Computed values

We ran r²SCAN+rVV10 on an inhibitor layer of hexafluoroacetylacetone (enol) (bound by Hhfac + OH* → C5HO2F6* + H2O) on amorphous Al2O3 with 7.2 OH per nm² (1.11 nm² cell, 0.9 molecules per nm²) (remark: one patch of a glass that a learned potential made; the slab has a lower form) and found that its van der Waals surface coverage is 0.38, its largest opening diameter is 5.7 Å and its mean thickness of the molecular layer, from the surface to each molecule's top atom is 3.0 Å. We ran r²SCAN+rVV10 on an inhibitor layer of 3-hexyne (bound by hexyne + H* → C6H11*) on amorphous MoO3 with 4.1 OH per nm² (a model of molybdenum's native oxide) (1.46 nm² cell, 0.7 molecules per nm²) (remark: one patch of a glass that a learned potential made) and found that its van der Waals surface coverage is 0.24, its largest opening diameter is 8.4 Å and its mean thickness of the molecular layer, from the surface to each molecule's top atom is 1.8 Å. We ran r²SCAN+rVV10 on an inhibitor layer of trimethoxy(phenyl)silane (bound by SiPh(OMe)3 + H* → SiC8H11O2* + CH4O) on amorphous SiO2 with 4.1 OH per nm² (1.45 nm² cell, 0.7 molecules per nm²) (remark: one patch of a glass that a learned potential made; the slab has a lower form; this layer may not form) and found that its van der Waals surface coverage is 0.32, its largest opening diameter is 8.3 Å and its mean thickness of the molecular layer, from the surface to each molecule's top atom is 4.9 Å. We ran r²SCAN+rVV10 on an inhibitor layer of butanethiol (bound by BuSH → C4H9S* + ½ H2) on clean (110) facet of Cu (1.08 nm² slab cell, inhibitor loading 0.9 molecules/nm²) and found that its van der Waals surface coverage is 0.32, its largest opening diameter is 6.8 Å and its mean thickness of the molecular layer, from the surface to each molecule's top atom is 4.2 Å. When an inhibitor layer of butylsilane (bound by SiH3(nBu) → SiC4H11* + ½ H2) on bare TiN(100) (1.78 nm² cell, 0.6 molecules per nm²) is calculated with r²SCAN+rVV10, the van der Waals surface coverage is 0.21, the largest opening diameter is 10.4 Å and the mean thickness of the molecular layer, from the surface to each molecule's top atom is 4.6 Å. We ran r²SCAN+rVV10 on an inhibitor layer of FC6H4NH2 (bound by FC6H4NH2 → C6H5NF* + ½ H2) on clean (110) facet of Mo (1.54 nm² slab cell, inhibitor loading 0.7 molecules/nm²) and found that its van der Waals surface coverage is 0.26, its largest opening diameter is 8.4 Å and its mean thickness of the molecular layer, from the surface to each molecule's top atom is 3.0 Å. When an inhibitor layer of CF3COOH (bound by CF3COOH + NH2* → C2O2F3* + NH3) on amorphous Si3N4 with 4.3 NH2 and 4.3 NH per nm² (1.16 nm² cell, 0.9 molecules per nm²) is calculated with r²SCAN+rVV10 (remark: one patch of a glass that a learned potential made; the slab has a lower form), the van der Waals surface coverage is 0.18, the largest opening diameter is 9.2 Å and the mean thickness of the molecular layer, from the surface to each molecule's top atom is 2.6 Å. When an inhibitor layer of butylphosphonic acid (bound by BuPO3H2 + OH* → PC4H10O3* + H2O) on hydroxylated monoclinic ZrO2(-111), with 4.5 bridging OH per nm² (1.33 nm² cell, 0.8 molecules per nm²) is calculated with r²SCAN+rVV10, the van der Waals surface coverage is 0.29, the largest opening diameter is 7.2 Å and the mean thickness of the molecular layer, from the surface to each molecule's top atom is 4.2 Å. We ran r²SCAN+rVV10 on an inhibitor layer of hexanethiol (bound by HexSH + OH* → C6H13S* + H2O) on amorphous HfO2 with 6.7 OH/nm² (1.19 nm² slab cell, inhibitor loading 0.8 molecules/nm²) (remark: one patch of a glass that a learned potential made) and found that its van der Waals surface coverage is 0.36, its largest opening diameter is 6.5 Å and its mean thickness of the molecular layer, from the surface to each molecule's top atom is 2.8 Å. We ran r²SCAN+rVV10 on an inhibitor layer of trimethylamine (bound by NMe3 → C3H8N* + ½ H2) on clean (110) facet of W (1.48 nm² slab cell, inhibitor loading 0.7 molecules/nm²) and found that its van der Waals surface coverage is 0.19, its largest opening diameter is 8.5 Å and its mean thickness of the molecular layer, from the surface to each molecule's top atom is 4.1 Å. When an inhibitor layer of 3-hexyne (bound by hexyne + H* → C6H11*) on Cu2O(100) with 5.6 bridging OH per nm² (a model of copper's native oxide) (1.43 nm² cell, 0.7 molecules per nm²) is calculated with r²SCAN+rVV10 (remark: this layer may not form), the van der Waals surface coverage is 0.25, the largest opening diameter is 8.8 Å and the mean thickness of the molecular layer, from the surface to each molecule's top atom is 3.5 Å. When an inhibitor layer of benzenethiol (bound by PhSH → C6H5* + S* + ½ H2) on clean (0001) facet of Ru (1.57 nm² slab cell, inhibitor loading 0.6 molecules/nm²) is calculated with r²SCAN+rVV10 (remark: the first product reacted further; this form may be reached only by further steps), the van der Waals surface coverage is 0.29, the largest opening diameter is 8.1 Å and the mean thickness of the molecular layer, from the surface to each molecule's top atom is 2.7 Å. We ran r²SCAN+rVV10 on an inhibitor layer of butanal (bound by butanal → C4H7O* + H*) on bare C54-TiSi2(001) (1.57 nm² cell, 0.6 molecules per nm²) (remark: the slab has a lower form) and found that its van der Waals surface coverage is 0.19, its largest opening diameter is 10.0 Å and its mean thickness of the molecular layer, from the surface to each molecule's top atom is 4.5 Å.